First-principles data

1. monoclinic Sn₂PtS₂Se₄ in Cm, monoclinic: rev-vdW-DF2 energy of formation -0.4 eV per atom
2. monoclinic ordered W₀.₅Mo₀.₅PSb in Cm, monoclinic: revTPSS (remark: doubtful: it includes the strain energy of another functional's geometry) energy of formation -0.2 eV per atom
3. orthorhombic Hf₅W in Cmmm, orthorhombic: r2SCAN energy of formation 0.1 eV per atom
4. In3Al3SeSTe4 in Cm: r2SCAN (remark: doubtful: it includes the strain energy of another functional's geometry) energy of formation -0.5 eV per atom
5. orthorhombic Ce₃UB₃C₅ in Pmm2, orthorhombic: MS-B86bl (remark: doubtful: it includes the strain energy of another functional's geometry) energy of formation -0.3 eV per atom
6. CdInPS in R3m: PET-OMat-S+D3(BJ) (machine-learned potential) energy of formation -0.4 eV per atom
7. monoclinic AlInGa₄Te₃S₃ in Cm, monoclinic: SCAN+rVV10 energy of formation -0.6 eV per atom
8. HfTi3Al2 in P-3m1: LDA energy of formation -0.3 eV per atom
9. monoclinic CdCa₄O₅ in C2/m, monoclinic: PBEsol energy of formation -2.7 eV per atom
10. Y2VO5 in C2/c: HSE06 energy of formation -3.3 eV per atom
11. Heusler MgPd₂Sb: r2SCAN energy of formation -0.6 eV per atom
12. monoclinic Sr₄Ni₂AgAuAl₈ in Cm, monoclinic: MACE-MPA-0 (machine-learned potential) energy of formation -0.4 eV per atom
13. rhombohedral CdAlAsSe in R3m, rhombohedral: LAK (remark: doubtful: it includes the strain energy of another functional's geometry) energy of formation -0.7 eV per atom
14. monoclinic GeSeTe in P2₁/m, monoclinic, nanosheet, 1 layer: r2SCAN (remark: doubtful: it includes the strain energy of another functional's geometry) energy of formation 0.0 eV per atom
15. orthorhombic HfNb₂Pd₁₅Si₃ in Cmmm, orthorhombic: PET-OMAD-S (machine-learned potential) energy of formation -0.7 eV per atom
16. orthorhombic ordered In₀.₇₅Al₀.₂₅Sb₀.₆₂₅P₀.₁₂₅As₀.₂₅ in Imm2, orthorhombic: PBEsol energy of formation -0.1 eV per atom
17. tetragonal Re₂WNi₁₂ in I4/m, tetragonal: PBEsol energy of formation -0.1 eV per atom
18. La4YSc3O12 in P-1: MACE-MPA-0 (machine-learned potential) energy of formation -3.7 eV per atom
19. trigonal NiSiP₂ in P3m1, trigonal: r²SCAN+rVV10 energy of formation -0.3 eV per atom
20. monoclinic PbCd₂Sn₂Te₅ in Cm, monoclinic: PBEsol energy of formation -0.3 eV per atom
21. rhombohedral Ba₄ZrRu₃O₁₂ in R-3m, rhombohedral: r2SCAN energy of formation -2.4 eV per atom
22. monoclinic TaMo₃ReS₁₀ in Cm, monoclinic, nanosheet, 1 layer: HSE06+D3(BJ) (remark: doubtful: it includes the strain energy of another functional's geometry) energy of formation -0.9 eV per atom
23. La3RhIn3Sn2 in P-62m: r²SCAN+SOC (remark: doubtful: it includes the strain energy of another functional's geometry) energy of formation -0.8 eV per atom
24. nickel aluminate spinel: PBEsol energy of formation -2.3 eV per atom [expt.: formation enthalpy = -459.25 kcal/mol, or -2.845 eV/atom (298 K)]
25. monoclinic PbCGe₂Si₆ in Cm, monoclinic: PET-MAD-S 1.6 (machine-learned potential) energy of formation 0.3 eV per atom
26. HfZr2STe5 in Cm: rev-vdW-DF2 energy of formation -1.0 eV per atom
27. triclinic ordered BaSb₁.₅As₀.₅P in P1, triclinic: PBEsol energy of formation -0.5 eV per atom
28. trigonal CaZn₂Bi₂ in P-3m1, trigonal: PBEsol energy of formation -0.3 eV per atom
29. orthorhombic Y₇Ni₂Te₂ in Imm2, orthorhombic: PBEsol energy of formation -0.7 eV per atom
30. NbPdSi in Pnma: r2SCAN energy of formation -0.7 eV per atom
31. TiPtSeSTe2 in P1: TM (remark: doubtful: it includes the strain energy of another functional's geometry) energy of formation -0.7 eV per atom
32. tetragonal ZrPdIn₂ in P4/mmm, tetragonal: rev-vdW-DF2 (remark: doubtful: it includes the strain energy of another functional's geometry) energy of formation -0.4 eV per atom